Calculated properties

Formula, Symmetry, System, Theory, "Phonon-limited resistivity at 77 K by Ziman's formula in r2SCAN, with any correction for spin-orbit coupling [μΩ cm]"
rhombohedral Pt3Cd2In2, R-3m, -, "the Boltzmann equation for a metal (r2SCAN, scaled by Ziman's formula, with PBEsol's spin-orbit correction)", 2.02
monoclinic Ti2TaC2, C2/c, -, "the Boltzmann equation for a metal (r2SCAN, scaled by Ziman's formula, with PBEsol's spin-orbit correction)", 2.11
cubic LiAuBi, F-43m, -, "the Boltzmann equation for a metal (r2SCAN, scaled by Ziman's formula, with PBEsol's spin-orbit correction)", 4.45
tetragonal BaPb6Sn2, P4/mmm, -, "the Boltzmann equation for a metal (r2SCAN, scaled by Ziman's formula, with PBEsol's spin-orbit correction)", 26.26
orthorhombic Hf3GeC, Cmcm, -, "the Boltzmann equation for a metal (r2SCAN, scaled by Ziman's formula, with PBEsol's spin-orbit correction)", 4.52
tetragonal TiTa4W3, P4/mmm, spin-orbit: if heavy, "the Boltzmann equation for a metal (r2SCAN, scaled by Ziman's formula, with PBEsol's spin-orbit correction)", 3.47
orthorhombic YIrGe, Pnma, -, "the Boltzmann equation for a metal (r2SCAN, scaled by Ziman's formula, with PBEsol's spin-orbit correction)", 11.91
HfZrN2, P4/mmm, -, "the Boltzmann equation for a metal (r2SCAN, scaled by Ziman's formula, with PBEsol's spin-orbit correction)", 1.83
orthorhombic Ca2NiRhSn2, Pmc21, -, "the Boltzmann equation for a metal (r2SCAN, scaled by Ziman's formula, with PBEsol's spin-orbit correction)", 9.23
monoclinic KTlBi, C2/m, -, "the Boltzmann equation for a metal (r2SCAN, scaled by Ziman's formula, with PBEsol's spin-orbit correction)", 55.89
orthorhombic NbTe3, Cmcm, -, "the Boltzmann equation for a metal (r2SCAN, scaled by Ziman's formula, with PBEsol's spin-orbit correction)", 12.62
Ta5W2, R-3m, -, "the Boltzmann equation for a metal (r2SCAN, scaled by Ziman's formula, with PBEsol's spin-orbit correction)", 2.65